Task: estimate the r2SCAN with spin–orbit coupling result for Li2TlNpO6 (R3).
Answer: valence-band spin splitting 36 meV, valence-band linear Rashba/Dresselhaus spin-splitting coefficient 0.17 eV Å, conduction band spin-splitting energy 22 meV and conduction-band spin-splitting coefficient α 0.09 eV Å

Q: What does r2SCAN with spin–orbit coupling give for orthorhombic ClH2HgN (Pmma, orthorhombic)?
A: The valence-band spin splitting is 0.00 meV, the valence-band linear Rashba/Dresselhaus spin-splitting coefficient is 0.00 eV Å, the conduction band spin-splitting energy is 0.00 meV and the conduction-band spin-splitting coefficient α is 0.00 eV Å.

Task: estimate the r2SCAN with spin–orbit coupling result for Fr4AgBr3 (Cmmm).
Answer: valence-band spin splitting 0.00 meV, valence-band linear Rashba/Dresselhaus spin-splitting coefficient 0.00 eV Å, conduction band spin-splitting energy 0.00 meV and conduction-band spin-splitting coefficient α 0.00 eV Å

Q: What does r2SCAN with spin–orbit coupling give for tetragonal S2Si (I-42d, tetragonal)?
A: The valence-band spin splitting is 14 meV and the conduction band spin-splitting energy is 0.00 meV.